[DFT-PBEsol] ZrWN₂ (space group R-3m, #166), at a pressure of 10 GPa: D(E) averaged from about 0.2 eV below to about 0.2 eV above EF = 0.434 states/eV per atom, Fermi-surface average of vF = 6.566 10⁵ m/s
[DFT-PBEsol] Rb2PbClF6 (space group Fm-3m): D(E) averaged from about 0.2 eV below to about 0.2 eV above EF = 0.834 states/eV per atom, c11 = 17.64 GPa, c12 = 22.44 GPa, c44 = -6.14 GPa
[revPBE] ordered Mg₀.₅Cd₀.₅Te (space group P4/mmm, #123): D(E) averaged from about 0.2 eV below to about 0.2 eV above EF = 0.225 states/eV per atom, Fermi-surface average of vF = 4.270 10⁵ m/s
[DFT-PBE] FeIr₂Ni (space group P4/mmm, #123) (remark: not the ground state): D(E) averaged from about 0.2 eV below to about 0.2 eV above EF = 1.259 states/eV per atom, Fermi-surface average of vF = 3.106 10⁵ m/s, maximum atom-resolved spin moment = 2.559 Bohr magnetons, Drude ħω_p (rms average over x, y and z) = 6.383 eV, Drude plasma frequency for light polarized in the basal plane = 6.485 eV, intraband plasma frequency ωp (E ∥ c) = 6.174 eV